Calculated properties

r²SCAN+rVV10 predicts that a Hf atom (bonded to 4 N, and to 2 Pt of the surface) of intact adsorbed Hf(NMe2)4 on clean Pt(111) (adsorption density 0.94 nm⁻²) has a shortest bond length Hf-N of 2.04 Å, a longest bond length Hf-N of 2.35 Å, a bond length Hf-Pt (to the surface) of 2.80 Å and a height above the adsorbate-free surface's top heavy atom of 2.5 Å.